First-principles data

amorphous InGaZnO4 with 6.9 OH/nm², reaction O-H* + HfCl4 → O-HfCl3* + HCl, supercell area 1.16 nm², p_gas = 10 Pa / transition-state theory on optB88-vdW//r²SCAN+rVV10 (remark: not checked against measurements; one patch of a glass that a learned potential made; the slab has a lower form) / Arrhenius activation energy for desorption of the gaseous product at 250 °C 0.42 eV / log10 of the first-order rate constant for desorption of the gaseous product in s⁻¹ at 250 °C 11.1
(100)-oriented silicon (2x1 reconstruction, each dimer atom passivated by one hydrogen atom), ordered monolayer of the alkyne C8H6 (Si-H* + R-C≡CH → Si-CH=CHR*, R = phenyl), packing density 3.38 molecules/nm², 2 per supercell / rev-vdW-DF2 (remark: not checked against measurements) / SAM formation energy per molecule vs the unfunctionalized surface and gas-phase precursor (negative if exothermic) -2.43 eV / energy change per unit area on reaction of the gas with the uncoated surface (negative if energy is released) -8.2 eV/nm²